{"compound": "Rb4NaNp3O12", "space_group": "I4/mmm", "method": "r2SCAN+U", "mean Bader charge (Rb) [e]": 0.86, "mean Bader charge (Na) [e]": 0.90, "mean Bader charge (Np) [e]": 2.86, "mean Bader charge (O) [e]": -1.08}
{"compound": "intermetallic YMg2Ni9", "space_group": "R-3m", "method": "DFT-r2SCAN", "mean Bader charge (Y) [e]": 1.71, "mean Bader charge (Mg) [e]": 1.59, "mean Bader charge (Ni) [e]": -0.54}
{"compound": "K4Ni3O6", "space_group": "P1", "method": "r2SCAN+U", "mean Bader charge (K) [e]": 0.84, "mean Bader charge (Ni) [e]": 1.11, "mean Bader charge (O) [e]": -1.11}
{"compound": "intermetallic MnNi9Zn2", "space_group": "P4/mmm", "method": "DFT-r2SCAN", "mean Bader charge (Mn) [e]": 0.69, "mean Bader charge (Ni) [e]": -0.15, "mean Bader charge (Zn) [e]": 0.31}
{"compound": "defect stannite ZnGa2Se4", "method": "DFT-r2SCAN", "mean Bader charge (Zn) [e]": 0.81, "mean Bader charge (Ga) [e]": 1.08, "mean Bader charge (Se) [e]": -0.74}
{"compound": "C10H8CaCuO11", "space_group": "C2/c", "method": "r2SCAN+rVV10", "mean Bader charge (Ca) [e]": 1.69, "mean Bader charge (Cu) [e]": 1.29, "mean Bader charge (H) [e]": 0.50, "mean Bader charge (C) [e]": 0.69, "mean Bader charge (O) [e]": -1.26}
{"compound": "cesium mercury chromium bromide Cs2Hg2CrBr4", "space_group": "I4/mmm", "method": "r2SCAN+rVV10", "mean Bader charge (Cs) [e]": 0.84, "mean Bader charge (Hg) [e]": -0.04, "mean Bader charge (Cr) [e]": 1.21, "mean Bader charge (Br) [e]": -0.70}
{"compound": "intermetallic La4Mg3Ir2", "space_group": "P2/m", "method": "DFT-r2SCAN", "mean Bader charge (La) [e]": 1.07, "mean Bader charge (Mg) [e]": 0.10, "mean Bader charge (Ir) [e]": -2.28}
{"compound": "AcH2I", "space_group": "P-3m1", "method": "r2SCAN+rVV10", "mean Bader charge (Ac) [e]": 2.01, "mean Bader charge (H) [e]": -0.68, "mean Bader charge (I) [e]": -0.65}
{"compound": "K2Bi(CO3)(PO4)", "space_group": "P21/m", "method": "DFT-r2SCAN", "mean Bader charge (K) [e]": 0.89, "mean Bader charge (Bi) [e]": 2.03, "mean Bader charge (C) [e]": 2.35, "mean Bader charge (P) [e]": 3.85, "mean Bader charge (O) [e]": -1.43}
{"compound": "HfNi6Sn", "space_group": "P4/mmm", "method": "DFT-r2SCAN", "mean Bader charge (Hf) [e]": 1.60, "mean Bader charge (Ni) [e]": -0.36, "mean Bader charge (Sn) [e]": 0.56}
{"compound": "NaCrGeS3", "space_group": "P21/m", "method": "r2SCAN+rVV10", "mean Bader charge (Na) [e]": 0.86, "mean Bader charge (Cr) [e]": 1.41, "mean Bader charge (Ge) [e]": 0.83, "mean Bader charge (S) [e]": -1.03}
{"compound": "Ba2MnSi2O7", "space_group": "P42/mnm", "method": "r2SCAN+U", "mean Bader charge (Ba) [e]": 1.65, "mean Bader charge (Mn) [e]": 1.51, "mean Bader charge (Si) [e]": 3.30, "mean Bader charge (O) [e]": -1.63}
{"compound": "Na3Ho3HfS8", "space_group": "R-3m", "method": "DFT-r2SCAN", "mean Bader charge (Na) [e]": 0.87, "mean Bader charge (Ho) [e]": 1.97, "mean Bader charge (Hf) [e]": 2.29, "mean Bader charge (S) [e]": -1.35}
{"compound": "KNaWO2F4", "space_group": "P4/nmm", "method": "DFT-r2SCAN", "mean Bader charge (K) [e]": 0.90, "mean Bader charge (Na) [e]": 0.91, "mean Bader charge (W) [e]": 3.25, "mean Bader charge (O) [e]": -1.09, "mean Bader charge (F) [e]": -0.72}
{"compound": "intermetallic Hf6FeRu5", "space_group": "Immm", "method": "DFT-r2SCAN", "mean Bader charge (Hf) [e]": 1.54, "mean Bader charge (Fe) [e]": -1.02, "mean Bader charge (Ru) [e]": -1.64}
{"compound": "ordered Hf0.5Zr0.5O2", "space_group": "I41/a", "method": "DFT-r2SCAN", "mean Bader charge (Hf) [e]": 2.74, "mean Bader charge (Zr) [e]": 2.70, "mean Bader charge (O) [e]": -1.36}
{"compound": "strontium iron rhodium oxide Sr3Fe2RhO9", "space_group": "P-3m1", "method": "r2SCAN+U", "mean Bader charge (Sr) [e]": 1.65, "mean Bader charge (Fe) [e]": 1.91, "mean Bader charge (Rh) [e]": 1.96, "mean Bader charge (O) [e]": -1.19}
{"compound": "intermetallic Y4RuPd3", "space_group": "P4/mmm", "method": "DFT-r2SCAN", "mean Bader charge (Y) [e]": 1.61, "mean Bader charge (Ru) [e]": -1.76, "mean Bader charge (Pd) [e]": -1.56}
{"compound": "Sc4Mo2In3C3", "space_group": "C2/c", "method": "DFT-r2SCAN", "mean Bader charge (Sc) [e]": 1.58, "mean Bader charge (Mo) [e]": 0.78, "mean Bader charge (In) [e]": -0.76, "mean Bader charge (C) [e]": -1.87}
{"compound": "potassium copper zinc fluoride K3Cu2ZnF9", "space_group": "C2", "method": "r2SCAN+U", "mean Bader charge (K) [e]": 0.90, "mean Bader charge (Cu) [e]": 1.44, "mean Bader charge (Zn) [e]": 1.52, "mean Bader charge (F) [e]": -0.79}
{"compound": "In4As3Te", "space_group": "I-42m", "method": "r2SCAN+rVV10", "mean Bader charge (In) [e]": 0.75, "mean Bader charge (As) [e]": -0.78, "mean Bader charge (Te) [e]": -0.67}
{"compound": "intermetallic TaZnGa2", "space_group": "P4/mmm", "method": "DFT-r2SCAN", "mean Bader charge (Ta) [e]": 0.75, "mean Bader charge (Zn) [e]": -0.15, "mean Bader charge (Ga) [e]": -0.30}
{"compound": "strontium uranium sulfide Sr2US4", "space_group": "Pbam", "method": "r2SCAN+rVV10", "mean Bader charge (Sr) [e]": 1.54, "mean Bader charge (U) [e]": 2.14, "mean Bader charge (S) [e]": -1.30}